First-principles data

When RuCoNi2Si8 (space group P2/m) (at 2.5 GPa) is calculated with r²SCAN, the computed VBM–CBM gap is 0.00 eV.

We ran rev-vdW-DF2 on NbTiN₂ (space group P4/mmm) (+2% biaxial strain in (100), no Poisson relaxation) and found that its computed VBM–CBM gap is 0.00 eV.